Simulation summary

Crystal & Space group & Method & m$_e$* [m_0] \\
\hline
ordered K$_{0.5}$Li$_{0.5}$TaO$_3$ & R3m & PBE & 0.64 \\